RPBE-D3//r²SCAN+rVV10 run on SO2 adsorbate on a bare m-ZrO2(-111) slab, non-dissociative adsorption, θ = 0.75 nm⁻² (remark: not checked against measurements) finished: binding energy to the surface (negative if bound) = -1.46 eV
HSE06 run on O vacancy near the interface of HfO2 on SiO2 on Si(110), 1.6 Å into the amorphous SiO2 from interface 2, the first interface of SiO2 with HfO2, at a site bonded to 2 Si (remark: one site in one model) finished: total spin moment in charge state 0 = 0.00 Bohr magnetons, shortest Si···Si separation across the vacancy, charge state 0 = 2.36 Å
r2SCAN run on interstitial O2 in amorphous Ga-Zn-O (Ga:Zn = 1:2), charge -1, as a superoxide ion, with O bonded to Zn at 2.04 Å, Zn at 2.18 Å, and O bonded to no metal (remark: a learned potential made the glass) finished: oxygen–oxygen bond length = 1.334 Å, highest harmonic vibrational frequency of the defect atoms (host fixed) = 1138 cm⁻¹, mean Bader charge on those oxygen atoms = -0.40 e
harmonic transition-state theory on optB88-vdW//rev-vdW-DF2 run on elementary step CH2C(CH2)NH2* + * → CH2C(CH2)NH* + H* on NiSi2(111) with Si termination (remark: the same calculation in rev-vdW-DF2 missed its lab check on barriers) finished: log10(k_1/s⁻¹), forward step, T = 200 °C = 6.5, log10(k_1/s⁻¹), forward step, T = 300 °C = 7.6, log10(k_1/s⁻¹), forward step, T = 400 °C = 8.4, log10 k_b (s⁻¹ per site, unit coverages) at 300 °C = 4.1
PBE0-D3(BJ)/SMD//B3LYP-D4 run on Si-O bond cleavage in Si(OH)3-OH by HF2⁻ in aqueous solution, no further explicit waters, etchant at 1 mol/L, associative path (remark: this method missed its lab check; with so few waters the separated reactants lie too high, so the etchant seems too reactive) finished: free energy of the pre-reaction complex with respect to the isolated reactants at 25 °C = -9.3 kJ mol⁻¹, Gibbs free energy of the first transition state (Si-F bond formation) relative to the separated reactants at 25 °C = 35.4 kJ mol⁻¹, Gibbs free energy of the intermediate (adduct) relative to the separated reactants at 25 °C = 15.6 kJ mol⁻¹, ΔG‡ of the second TS (Si–O scission with H transfer, 25 °C) measured from the separated reactants = 25.2 kJ mol⁻¹, Gibbs free energy change from the separated reactants to the product complex at 25 °C = -20.3 kJ mol⁻¹
LAK on r²SCAN geometries run on a-InGaZnO4, O atom (bonded to 1 In, 1 Ga and 2 Zn at 1.86 to 2.26 Å), sample 3, generated by quenching, no defect introduced (remark: such values missed their lab check; a learned potential made the glass) finished: C_Q (e²qQ/h) of ¹⁷O = -2.55 MHz
PBEsol + defect scattering theory run on cubic scandium trialuminide in Pm-3m, germanium at the scandium position (GeSc) (remark: not checked against measurements) finished: residual resistivity per atomic percent in the dilute limit = 11.8 μΩ cm per at.%
LDA on r²SCAN geometries run on cubic GaNi in Pm-3m, slip by 1/2[1-11] on the (110) plane (remark: not checked against measurements) finished: generalized stacking fault energy (GSFE) at the end of the slip path, relaxed only normal to the fault plane = 556 mJ/m²
r²SCAN+rVV10 run on Ga-doped, O-deficient tetragonal Hf0.5Zr0.5O2 (P42/nmc) with Ga on 12.5% of cation sites and compensating vacancies on 3.12% of O sites, ε_xx = ε_yy = 0% referred to the polar phase's (111) plane, this phase's own lowest-energy orientation, one SQS realization, Hf14Zr14Ga4O62 (remark: the tetragonal cell is distorted, and is tetragonal only on average) finished: crystal volume per cation-sublattice site = 33.10 Å³, average in-plane stress (positive = tensile, negative = compressive) = 1.3 GPa
r²SCAN+rVV10 on rev-vdW-DF2 geometries run on SiO2(0001) (α-quartz, 9.7 geminal SiOH/nm²), ordered monolayer of the silanetriol C11H26O4Si (O-H* + R-Si(OH)3 → O-Si(OH)2R* + H2O, R = 11-hydroxyundecyl), Γ = 4.87 molecules nm⁻², 1/cell (remark: this kind of calculation missed its lab check; such changes were mostly too negative; the silanes aren't cross-linked; includes a rearrangement of the surface) finished: coating-induced vacuum level shift without band bending = -0.92 eV
PBEsol ΔSCF on r²SCAN geometries run on a-HfO2 and a-SiO2 between two TiN(001) electrodes (+1.7 O/nm²), added O atom (bonded to 4 Ti at 1.89 to 1.91 Å; 3.2 Å into the electrode from the electrode's outer plane against the amorphous HfO2) at interstitial O (3.2 Å into the electrode from the electrode's outer plane against the amorphous HfO2) in a stack (remark: atoms' shifts narrowly missed their lab check; one small model of the interface) finished: oxygen 1s photoelectron binding energy E_b below the Fermi level, calibrated to one experimental reference line = 530.80 eV
rev-vdW-DF2 on r²SCAN+rVV10 geometries run on B/P co-doped amorphous silica (3 B and 2 P per 14 Si, Si28B6P4O75 supercell), reaction P-O + H2O → P-OH + H-O of one molecule with one P-O bond, at the bond with the lowest-energy activated complex found (remark: barely checked against measurements; the glass is a bond-switching model; probably about 0.2 eV too low, to judge by coupled cluster on molecules; a higher saddle may lie on the way; the H passes by way of another atom; includes the molecule's move from another atom, where it may react more easily) finished: barrier to reaction from the molecule's energetically most favourable state beside the bond = 1.15 eV
r²SCAN+rVV10//rev-vdW-DF2 run on an adlayer of Cp on Al/Ni-terminated NiAl(110), 1.64 nm² cell (remark: not checked against measurements; at best metastable in rev-vdW-DF2) finished: average formation energy per adsorbed species at 4.9 per square nanometre, relative to CH4 and H2 in the gas phase = 6.83 eV
PBE0-D3(BJ)//ωB97X-D3(BJ) run on reaction S2F2(g) + e⁻ → SF⁺(g) + SF(g) + 2e⁻, parent molecule: disulfur difluoride (remark: not checked against measurements) finished: thermochemical threshold at 0 K = 13.50 eV
CCSD(T)//PBE0-D3(BJ) run on gas-phase reaction Te(NMe2)2 + NH3 → Te(NH2)(NMe2) + HNMe2 (remark: not checked against measurements; the barrier from the reactants' complex may be much higher) finished: ΔH‡ (298 K), one step, relative to separated reactants = 77.2 kJ mol⁻¹
transition-state theory on optB88-vdW//r²SCAN+rVV10 run on β-Si3N4(0001) with mixed OH/NH termination (6.0 and 6.0 groups per nm², respectively), reaction O-H* + HfCp2Me2 → O-Hf(C5H5)Me2* + CpH (HfCp2Me2 = bis(cyclopentadienyl)dimethylhafnium), A = 1.50 nm², P = 10 Pa (remark: r2SCAN+rVV10 missed its lab check on sticking probabilities; the slab has a lower form; with estimated vibrations) finished: base-10 logarithm of the unimolecular rate constant from the adsorbed state in s⁻¹ at 250 °C = -2.5
DD-r²SCAN run on 3C-SiC in F-43m, Ni on Si's site, in its lowest form at each charge (remark: not checked against measurements) finished: relaxation volume in charge state +1 with the Fermi level at the valence band maximum = 0.7 Å³, ΔV_rel (q = +1, E_F = E_C) = 0.4 Å³, linear strain dependence of the formation energy under in-plane biaxial tension on (001), defect charge +1, Fermi level pinned at the valence band edge = -13 meV/%, dE_f/dε for uniaxial stress ∥ [110] (ε > 0 in tension, q = +1, E_F = E_VBM, min. over orientations) = -32 meV/%, formation energy change per unit tensile strain under [110] uniaxial stress, highest value over orientations, q = +1, E_F at the valence band maximum = 18 meV/%
r2SCAN run on hexagonal zirconium in P63/mmc, Hf solute atom at an Zr lattice site near the I2 SF on (0001) (remark: this method missed its lab check) finished: Δγ per 1% of sites (dilute random solution estimate) = 0.2 mJ/m²
r²SCAN-D4//ωB97X-D3(BJ) run on the gas-phase dissociative ionization e⁻ + GeFI3 → GeI3 + F⁺ + 2 e⁻ (remark: not checked against measurements) finished: thermochemical threshold at 0 K = 22.20 eV
HSE06 on r²SCAN geometries run on amorphous In-Ga-Zn-O (In:Ga:Zn = 3:1:1), O atom (bonded to 2 In, 1 Ga and 1 Zn; 3.28 Å from the defect) at interstitial H (charge +1; as a hydroxyl; nearest metals In at 2.6 Å, In at 2.7 Å, In at 2.8 Å, Ga at 2.8 Å and In at 3.0 Å) (remark: such values missed their lab check; a learned potential made the glass) finished: C_Q (e²qQ/h) of ¹⁷O = 2.14 MHz
ωB97X-D3(BJ) run on the gas-phase silylation Ta(CH3)3Cl2 + SiH4 → Ta(SiH3)(CH3)3Cl + HCl finished: ΔS‡ (298 K, 1 bar, singlet path, vs. separated reactants) = -139.8 J/(mol K), zero-point energy correction to the activation enthalpy from separated reactants (singlet pathway) = 0.8 kJ mol⁻¹
PBE0-D3(BJ)/SMD//B3LYP-D4 with 12 explicit outer waters run on [SiF5(OH)]2- + HF = [SiF6]2- + H2O (aqueous) (remark: not checked against measurements, and ωB97M-V/SMD's mean absolute error on binding constants is 1.8 log units) finished: logarithmic equilibrium constant log K at 25 °C = 5.2
ωB97M-V//ωB97X-D3(BJ) run on gaseous MoCl2Br, name: bromodichloromolybdenum finished: multiplicity of the electronic ground state = 4
ωB97X-D3(BJ) run on gaseous AgCl, name: silver monochloride finished: zero-point energy = 0.021 eV, ω_harm = 342 cm⁻¹